First-principles data

Within hybrid DFT (HSE06), the Au$_{6}$AgIn$_{3}$(001) surface (P2$_{1}$/m) (film 10.1 angstroms in thickness) is found to have an electronic density of states near the Fermi level (within about 0.2 eV) of 0.258 states/eV per atom.
Within DFT (r2SCAN), the (110) surface of NiSbAs (Pmn21) (8.9 Å film) is found to have an electronic density of states near the Fermi level (within about 0.2 eV) of 0.212 states/eV per atom.
the Ca$_{3}$CuN$_{2}$O(110) surface (P4/mmm) (film 4.9 angstroms in thickness) was studied in DFT (PBEsol), where its electronic density of states near the Fermi level (within about 0.2 eV) equals 0.729 states/eV per atom.
Within r²SCAN+rVV10, the Ti$_{5}$Fe$_{4}$Ga(101) surface (P4/mmm) (film 8.6 angstroms in thickness) is found to have an electronic density of states near the Fermi level (within about 0.2 eV) of 0.689 states/eV per atom.
The (110) surface of YScZnIn (F-43m) (7.5 Å film) was studied in hybrid DFT (HSE06), where its electronic density of states near the Fermi level (within about 0.2 eV) equals 0.711 states/eV per atom.
the Zr$_{6}$FeCo$_{5}$(010) surface (Cmmm) (film 20.0 angstroms in thickness) was studied in r²SCAN+rVV10, where its electronic density of states near the Fermi level (within about 0.2 eV) equals 0.578 states/eV per atom, its spin polarization near E$_{F}$ equals 24.19 % and its maximum atom-resolved spin moment equals 1.525 μ_B.
Within hybrid DFT (HSE06), BaPdNiGa (R3m) is found to have an electronic density of states near the Fermi level (within about 0.2 eV) of 0.423 states/eV per atom and a Fermi-surface average of v$_{F}$ of 5.347 10⁵ m/s.
Within r²SCAN+rVV10, the InNiO$_{3}$(100) surface (Pnma) (film 10.6 angstroms in thickness) is found to have an electronic density of states near the Fermi level (within about 0.2 eV) of 0.162 states/eV per atom, a spin polarization near E$_{F}$ of 98.52 % and a maximum atom-resolved spin moment of 0.980 μ_B.